Computed values

Compound; Symmetry; Case; Theory; Remark; Result
BaPdSn3; -; thin film exposing the (100) face, ≈10 Å thick, Pd → Ni substitution at the outermost Pd sites; HISS+SOC; doubtful; N(E) within ~0.2 eV of EF 0.371 states/eV per atom
Ti5V3C2N2 (010) surface; Cm; 6.8-Å-thick slab; r2SCAN; -; "N(E) within ~0.2 eV of EF 0.605 states/eV per atom; DOS spin polarization near EF 9.72 %"
cobalt (111) surface; Fm-3m; 10.0-Å-thick slab; MVS; -; "N(E) within ~0.2 eV of EF 0.898 states/eV per atom; DOS spin polarization near EF -70.16 %; max. atomic spin moment ms 1.950 μ_B"
RhAuCuZn (110) surface; F-43m; 8.5-Å-thick slab; HSE12s; -; N(E) within ~0.2 eV of EF 0.196 states/eV per atom